Simulation summary

With r2SCAN+rVV10, we obtain for a (100) slab of tetragonal AgNi2Zr2 in P4/mbm, No. 127 (10.5 Å film) a surface energy per unit area of 2.27 J/m².
Calculations on a (100) slab of monoclinic ZnCd2Te3 in C2, No. 5 (13.5 Å film) with bond-order (force field) yield a surface energy per unit area of 0.63 J/m².
Calculations on the (100) surface of U2SbN2 in I4/mmm (3.8 Å film) with PBEsol+D3(BJ)-ATM yield a surface energy per unit area of 1.89 J/m².
Calculations on the (100) surface of Ta3Ge2 in P4/mbm (6.8 Å film) with r2SCAN yield a surface energy per unit area of 2.25 J/m².
With r2SCAN+SOC, we obtain for a (10-10) slab of rhombohedral AuPd2Ba in R-3m, No. 166 (6.7 Å film) a surface energy per unit area of 1.08 J/m².
Calculations on a (100) slab of tetragonal BiAg2BaAs in P4/nmm, No. 129 (4.7 Å film) with MACE-MPA-0 (machine-learned potential) yield a surface energy per unit area of 0.52 J/m².
With PBEsol, we obtain for a (10-11) slab of rhombohedral Ru5Cr8 in R-3m, No. 166 (7.9 Å film) a surface energy per unit area of 3.26 J/m².
With PET-OMAD-S+D3(BJ) (machine-learned potential), we obtain for a (11-20) slab of rhombohedral AgScTe2 in R3m, No. 160 (6.3 Å film) a surface energy per unit area of 0.75 J/m².